Simulation summary

vdW-DF2 run on Ag2Cu3NiSn2 (Pmm2), neutral Ni antisite on the Ag site, 32-atom cell finished: density of states within about 0.4 eV of the Fermi level = 0.386 states/eV per atom
r2SCAN meta-GGA run on SrPtAgGa2 (Cmme), Au substitutional on Ag, 1 in 6 finished: density of states within about 0.4 eV of the Fermi level = 0.494 states/eV per atom
r²SCAN+rVV10 run on Fe3Co4Ge2 (P-3m1) finished: density of states within about 0.4 eV of the Fermi level = 0.383 states/eV per atom, spin polarisation near the Fermi level = -19.23 %, largest spin moment on one atom = 3.092 μB
DFT (PBEsol) run on ZrPd4Zn5 (P4/mmm), neutral Pd monovacancy (next to 5 Pd, 8 Zn and 1 Zr), 40-atom cell finished: density of states within about 0.4 eV of the Fermi level = 0.448 states/eV per atom